Simulation summary

CdHgSeTe (space group P3m1), -0.5% uniaxial strain along [0001] by Stillinger-Weber (force field) -> min. optical phonon freq. at Γ (imag. as negative) 52.13 cm^-1